compound, symmetry, system, theory, remark, result
amorphous InGaZnO4 (cooled at 3 K/ps), -, "Ga atom (bonded to 4 O at 1.83 to 1.98 Å), defect-free, quenched sample 3", LAK on r2SCAN geometries, such values missed their lab check; a learned potential made the glass, nuclear quadrupole coupling constant C_Q of ⁷¹Ga 22.5 MHz
LaSi2, I41/amd, 0.2 at.% La-rich, RPBE + dilute-defect thermodynamics, the same calculation in r2SCAN missed its lab check on diffusion in compounds, "Q_eff for basal-plane diffusion via Si vacancies at 300 °C, E_f + Em 0.42 eV; Arrhenius activation energy of D⊥c for the La antisite-vacancy pair at 300 °C, including defect formation and migration 3.77 eV"
free-standing (010) slab of polar orthorhombic (Pca21) ZrO2 with 6 cation layers, -, "bulk P along [001], 1 surface oxygen per face per 27 Å² cell replaced, each by 2 fluorine atoms", r2SCAN+rVV10, the same calculation in HSE06 missed its lab check; the k-mesh can miss a band edge, ionization energy from the bulk VBM averaged over both surfaces 8.86 eV
OSiO* → SiO* + O* on Ir(211), -, -, rev-vdW-DF2, not checked against measurements, ΔrE for separately adsorbed species -0.17 eV
single gas-phase pair of neutral Pt and Au atoms, -, "lowest-lying state found, measured from the free-atom dissociation limit", scalar-relativistic MP2, not checked against measurements, pair interaction energy at an interatomic distance of 0.45 Å 8066.5 eV; pair interaction energy at an interatomic distance of 1 Å 345.7 eV; pair interaction energy at an interatomic distance of 1.1 Å 218.0 eV
alpha-quartz SiO2, -, "Re_Si, overall spin moment 4 μB when the defect charge is -1, 3 μB when it is -2, metastable arrangement when it is -2", HISS, the spin is unsure; a lower electronic state was found; one vibration describes it poorly; such values missed their lab check, "S (q = -1, from the q = -2 geometry) 150; effective harmonic phonon energy of the q = -1 potential energy curve in the -1/-2 configuration coordinate diagram 18 meV; S (q = -2, from the q = -1 geometry) 34; effective harmonic phonon energy of the q = -2 potential energy curve in the -1/-2 configuration coordinate diagram 23 meV; FWHM at 0 K of the luminescence from hole capture by a centre of charge -2 0.60 eV"
TiC, Fm-3m, Ag_Ti, DFT (r2SCAN), not checked against measurements, "defect formation energy of dissolved Ag, chemical potentials fixed by bulk Ag and bulk Ti 7.75 eV"
bare W(110), -, "reaction BuPO3H2 → C4H10O3P* + H* (by C-H scission; BuPO3H2 = butylphosphonic acid), 1.13 nm² cell, gas at 10 Pa", transition-state theory on optB88-vdW//r2SCAN+rVV10, r2SCAN+rVV10 missed its lab check on sticking probabilities; with estimated vibrations, log10 of the rate constant from the adsorbed state in s⁻¹ at 250 °C 5.2
HfZrO4, Pc, "Ga on Hf's site, net spin 2 μB at charge +1 and 1 μB at charge 0, in a metastable form at charge +1", HISS, "the same atoms are lower as another defect; the host also self-traps holes; such barriers missed their lab check, and real ones can be far lower", "classical h⁺ capture barrier (CCD curve crossing, q_initial = 0) 0.03 eV; Marcus hole-capture barrier, q = 0 0.03 eV"
HI on clean Rh(111), -, "coverage 1.01 per nm², reacted: split into I (on Rh) and H (on Rh), 1 I-H bond opened", r2SCAN+rVV10, this method missed its lab check; other products may be lower, "reactive chemisorption energy, gas-phase reference (negative = exothermic) -3.09 eV"
Be_i in amorphous Ta2N, -, "inserted into the largest voids, then relaxed, average over sites", PBEsol on r2SCAN geometries, not checked against measurements; a learned potential made the glass; the glass settled further at some sites, E_sol vs. bulk Be -0.32 eV
electron ionization of gaseous Ni(CO)3(OH2) with neutral loss of Ni(CO)2(OH2) to leave CO⁺ and 2 free electrons, -, -, r2SCAN-D4//ωB97X-D3(BJ), not checked against measurements, thermodynamic energy threshold E_thr at 0 K 15.21 eV